According to ωB97M-V/SMD//B3LYP-D4 with no outer waters, [Ti(H2PO4)(H3PO4)(OH)(H2O)3]²⁺ in aqueous solution (octahedral, singlet, ligand bound by 2 phosphoryl O, protonated at phosphoryl O ×5; ligand, in any protonation state: phosphate) has a Ti charge in Knizia's intrinsic atomic orbital scheme of 1.54 e, an IAO charge on the H2PO4 ligand of -0.31 e, an IAO charge on the H3PO4 ligand of 0.28 e, an OH ligand charge (IAO) of -0.15 e, a mean q_IAO per H₂O ligand of 0.22 e and a q_IAO(most positive H) of 0.460 e.